DFT results

Q: What does MACE-MPA-0 (machine-learned potential) give for Ta3Co4Cu [Pmmm]?
A: The cell volume per atom is 13.3 Å³ per atom.

Task: estimate the r²SCAN result for CuCo4Se8 [#216].
Answer: cell volume per atom 18.5 Å³ per atom